Task: estimate the r2SCAN+rVV10 result for R-3m B6O(01-12) on Cmcm Ta3N5(110).
Answer: interface separation energy 2.38 J m⁻², shortest film–substrate distance 1.48 angstrom and interface dipole 0.707 eV

Q: What does r2SCAN+rVV10 give for orthorhombic ScGe<sub>2</sub> (010) grown on palmierite-type Ba<sub>3</sub>V<sub>2</sub>O<sub>8</sub> (01-12) (remark: this method failed a lab check: work of separation)?
A: The interface separation energy is 1.01 J m⁻².

Q: What does r2SCAN+rVV10 give for Pm-3m SrZrO3(100) on I41/a BaMoO4(001)?
A: The interface separation energy is 1.35 J m⁻², the shortest film–substrate distance is 2.28 angstrom and the interface dipole is -0.0911 eV.

Task: estimate the r2SCAN+rVV10 result for orthorhombic PtSi (100) grown on orthorhombic Cu<sub>3</sub>AsS<sub>4</sub> (010) (remark: this method failed a lab check: work of separation).
Answer: interface separation energy 1.87 J m⁻²

Q: What does r2SCAN+rVV10 give for hexagonal GaN (0001)A grown on hexagonal InGaO<sub>3</sub> (0001)?
A: The interface separation energy is 2.64 J m⁻², the shortest film–substrate distance is 1.79 angstrom and the interface dipole is -0.196 eV.

Task: estimate the r2SCAN+rVV10 result for cubic BN (110) grown on half-Heusler ZrCoBi (110).
Answer: interface separation energy 1.71 J m⁻², shortest film–substrate distance 2.01 angstrom and interface dipole 1.77 eV

Q: What does r2SCAN+rVV10 give for cubic CaO (100) grown on P-AuBr (001)?
A: The interface separation energy is 0.298 J m⁻², the shortest film–substrate distance is 3.04 angstrom and the interface dipole is -0.291 eV.

Q: What does r2SCAN+rVV10 give for trigonal PtSe<sub>2</sub> (0001) grown on tetragonal BiOF (001) (remark: this method failed a lab check: work of separation)?
A: The interface separation energy is 0.334 J m⁻².